Task: estimate the PBE result for V3Co2NiSi3 (P3m1) (uniaxial strain ∥ [1-100]: +1.6%, transverse dimensions constant).
Answer: net magnetization 0.10 μB per atom